* intermetallic Au2Ag8Zn, (001)-oriented slab, ≈12-Å-thick layer with the outermost Ag substituted by Cu, indices in the ordered crystal's lattice basis: PBEsol electron work function 4.64 eV